DFT results

1. TlFeB2O6 (R-3, rhombohedral): r2SCAN+U magnetization M 0.0 Bohr magnetons per atom